Simulation summary

Task: estimate the rev-vdW-DF2 result for cubic BaMoO3.
Answer: density of states within about 0.4 eV of the Fermi energy 0.408 states/eV per atom